Calculated properties

compound  symmetry  case  theory  result
CaPd₂Sb  #62  Mössbauer signal from 121Sb nuclei  r2SCAN meta-GGA  isomer shift against InSb (Sb) 2.13 mm/s; quadrupole coupling (Sb) -6.34 mm/s; field gradient Vzz (Sb) 14.5 ×10²¹ V/m²; field gradient's asymmetry (Sb) 0.29
NaLiTlSb  #216  Mössbauer signal from 121Sb nuclei  r2SCAN meta-GGA  isomer shift against InSb (Sb) 0.09 mm/s; quadrupole coupling (Sb) 0.00 mm/s
Au5Sb  P-62m  121Sb Mössbauer spectrum  r2SCAN meta-GGA  isomer shift against InSb (Sb) -3.84 mm/s; quadrupole coupling (Sb) 2.24 mm/s; field gradient Vzz (Sb) -5.11 ×10²¹ V/m²; field gradient's asymmetry (Sb) 0.00
CsK₂SbI₆  #146  Mössbauer signal from 121Sb nuclei  r2SCAN+rVV10  isomer shift against InSb (Sb) -8.54 mm/s; quadrupole coupling (Sb) 0.18 mm/s; field gradient Vzz (Sb) -0.40 ×10²¹ V/m²; field gradient's asymmetry (Sb) 0.00